DFT results

1. (110)-oriented C5Ti6 surface (C2/m), 13.1 Å thick: DFT (LDA) mean density of states in a window of roughly ±0.2 eV centred on E_F 0.432 states/eV per atom
2. (11-20)-oriented PdSr2Zn surface (R3m), 6.6 Å thick: DFT-r2SCAN mean density of states in a window of roughly ±0.2 eV centred on E_F 0.598 states/eV per atom
3. Hf3Ti2Se8Te2 (Cm), sheet, 1 layer: rVV10 mean density of states in a window of roughly ±0.2 eV centred on E_F 0.283 states/eV per atom
4. LaNi2In (R-3m): BLYP mean density of states in a window of roughly ±0.2 eV centred on E_F 0.785 states/eV per atom, mean Fermi velocity ⟨v_F⟩ 3.788 10⁵ m/s